* Ni2RhZn3 (#123): DFT (PBEsol) bulk modulus 181 GPa
* AlGa2NP2 (#44), -3% biaxial strain in the (001) plane, other dimensions held: revPBE0 calculated band gap 1.76 eV